Li4Cu2AgAl [R-3m], (11-20) surface, 10.6 Å film by DFT (PBE) → DOS within ~0.2 eV of EF 0.400 states/eV per atom
molybdenum phosphide (MoP) [P63/mmc], (10-10) surface, 8.3 Å film by DFT (PBEsol) → DOS within ~0.2 eV of EF 0.666 states/eV per atom
TaMo3N4 [P-3m1], (10-10) surface, 9.9 Å film by DFT (PBEsol) → DOS within ~0.2 eV of EF 0.494 states/eV per atom
HfZrC2 [R-3m] by DFT (PBE) → DOS within ~0.2 eV of EF 0.147 states/eV per atom
Pt2Si3 [P63/mmc] by rSCAN → DOS within ~0.2 eV of EF 0.251 states/eV per atom
LaIrSi3 [I4mm], (100) surface, 6.4 Å film by PBEsol+SOC (remark: doubtful) → DOS within ~0.2 eV of EF 0.370 states/eV per atom
tin monophosphide (SnP) [P-3m1], (11-20) surface, 8.3 Å film by DFT-LDA → DOS within ~0.2 eV of EF 0.183 states/eV per atom
V2RuCoSi2 [Pmn21], (100) surface, 5.5 Å film by RPBE → DOS within ~0.2 eV of EF 1.119 states/eV per atom
FePdNi [Imm2], (010) surface, 8.8 Å film by DFT-LDA → DOS within ~0.2 eV of EF 1.091 states/eV per atom, degree of spin polarisation around EF -67.58 %, largest atomic spin magnetic moment 2.977 μB
Ru3Ag [P4/mmm] by PW91 → DOS within ~0.2 eV of EF 1.288 states/eV per atom
LaIn3 [Pm-3m], (111) surface, 5.4 Å film by PBEsol+D3(BJ) → DOS within ~0.2 eV of EF 0.539 states/eV per atom
Pt2AuAg [C2/m] by WC → DOS within ~0.2 eV of EF 0.486 states/eV per atom
TiMoN2 [P63/mmc] by DFT (PBE) → DOS within ~0.2 eV of EF 0.608 states/eV per atom
anatase-type iridium oxide by DFT (PBEsol) → DOS within ~0.2 eV of EF 0.599 states/eV per atom
PdNiGeSi [Pmn21], (100) surface, 3.4 Å film by BLYP → DOS within ~0.2 eV of EF 0.558 states/eV per atom
La2Co3 [Cmce], (110) surface, 4.3 Å film by DFT (PBEsol) → DOS within ~0.2 eV of EF 0.877 states/eV per atom, degree of spin polarisation around EF 7.09 %, largest atomic spin magnetic moment 1.578 μB
HfTiSe4 [C2/m], ultrathin sheet, 3 layers by DFT (PBEsol) (remark: doubtful) → DOS within ~0.2 eV of EF 0.182 states/eV per atom
alpha-titanium, (11-20) surface, 10.3 Å film by DFT (PBEsol) (remark: doubtful) → DOS within ~0.2 eV of EF 1.153 states/eV per atom
Hf3ZrN4 [C2/m] by r2SCAN meta-GGA → DOS within ~0.2 eV of EF 0.302 states/eV per atom
Ru3Ga [P63/mmc], (0001) surface, 10.8 Å film by optB88-vdW → DOS within ~0.2 eV of EF 1.323 states/eV per atom
cesium (Cs) [P63/mmc] by DFT (PBEsol) → DOS within ~0.2 eV of EF 1.245 states/eV per atom, avg. Fermi velocity vF 4.973 10⁵ m/s
L12 PdPt3 by DFT (PBEsol) → DOS within ~0.2 eV of EF 1.823 states/eV per atom, avg. Fermi velocity vF 3.099 10⁵ m/s
Pt3S2Se4 [C2/m] by DFT (PBEsol) (remark: doubtful) → DOS within ~0.2 eV of EF 0.175 states/eV per atom
marcasite iron ditelluride [Pnnm], (010) surface, 9.2 Å film by DFT (PBE) (remark: doubtful) → DOS within ~0.2 eV of EF 0.823 states/eV per atom
HfZr [P-6m2], (11-20) surface, 6.3 Å film by DFT (PBEsol) (remark: doubtful) → DOS within ~0.2 eV of EF 1.102 states/eV per atom
PtCu2 [Immm], (110) surface, 10.9 Å film by RPBE → DOS within ~0.2 eV of EF 0.414 states/eV per atom
Li5Al4 [P-3m1] by DFT (PBE) → DOS within ~0.2 eV of EF 0.147 states/eV per atom
hcp aluminum [P63/mmc], (11-20) surface, 7.1 Å film by DFT (PBEsol) (remark: doubtful) → DOS within ~0.2 eV of EF 0.513 states/eV per atom
HfAl [P-6m2], (11-20) surface, 10.7 Å film by RPBE → DOS within ~0.2 eV of EF 0.634 states/eV per atom
Pt2GeSi [P21/m] by RPBE → DOS within ~0.2 eV of EF 0.261 states/eV per atom
HfSeTe [P3m1], sheet, 4 layers by r2SCAN meta-GGA → DOS within ~0.2 eV of EF 0.144 states/eV per atom
FeNiB2 [Pmn21], (100) surface, 9.2 Å film by DFT (PBE) (remark: doubtful) → DOS within ~0.2 eV of EF 0.491 states/eV per atom